Calculated properties

When BaCaCd2O4 (P4/mmm) is calculated with PBEsol, the lattice constant a is 4.328 Å, the c-axis lattice parameter is 6.787 Å, the crystal density is 6.089 g/cm³ and the avg. NN distance rNN is 2.311 Å.
In experiments on HfSiO4 (hafnon, I41/amd), the density is 6.97 g/cm³ (calculated from X-ray cell, synthetic). When HfSiO4 (hafnium silicate) (R-3m) is calculated with PBE, the lattice constant a is 5.844 Å, the c-axis lattice parameter is 28.39 Å, the crystal density is 3.211 g/cm³, the avg. NN distance rNN is 1.706 Å, the shortest O–X distance (X in the first shell) is 1.622 Å and the longest O–neighbour distance in the first coordination sphere is 1.943 Å.